Calculations on the reaction OH(surface) + HF(g) → F(surface) + H2O(g) on m-HfO₂(001) with 7.6 bridging OH nm⁻², after F substitution of 7.6 OH nm⁻² (1.05 nm² cell) with r2SCAN+rVV10 (remark: not checked against measurements) yield a mean differential reaction energy over the range from zero to this coverage of -0.37 eV and a mean energy change of the reaction on going from 5.7 nm⁻² to this coverage of -0.36 eV.
With rev-vdW-DF2//r2SCAN+rVV10, we obtain for the reaction H2O(g) → O(surface) + H2(g) on aluminum (110) surface, bare before adsorption, with 6.7 × 10¹⁴ O atoms/cm² adsorbed (0.90 nm² cell) (remark: r2SCAN+rVV10 missed its lab check; a rebuilt layer, which a real surface needn't reach) a mean differential reaction energy over the range from zero to this coverage of -2.18 eV.
With RPBE//r2SCAN+rVV10, we obtain for the reaction 1/2 Br2(g) → Br(surface) on initially bare Si(100), with buckled dimers (p(2×2)), after adsorbing 8.5 Br per nm² (1.18 nm² cell) (remark: r2SCAN+rVV10 missed its lab check on metals; a rebuilt layer, which a real surface needn't reach) a mean differential reaction energy over the range from zero to this coverage of -1.47 eV and a mean energy change of the reaction on going from 6.8 nm⁻² to this coverage of 0.31 eV.